When InGa$_2$Sb$_3$As$_6$ [P3m1] is calculated with LDA (remark: doubtful: it includes the strain energy of another functional's geometry), the enthalpy of formation is 0.05 eV per atom.

When CO$_2$ [P4$_2$/mnm] is calculated with LC-ωPBE, the calculated band gap is 14.12 eV.

When TiSi2-type TiGe$_2$ (+1.5% uniaxial deformation along [010]) is calculated with r2SCAN, the calculated band gap is 0.00 eV. In the lab, unstrained TiGe2 (Fddd) shows a band gap of 0 eV (metallic, no gap).

We ran rMS-RPBEl on Zr$_2$ScN [P6$_3$/mmc] (remark: doubtful: it includes the strain energy of another functional's geometry) and found that its enthalpy of formation is -0.82 eV per atom.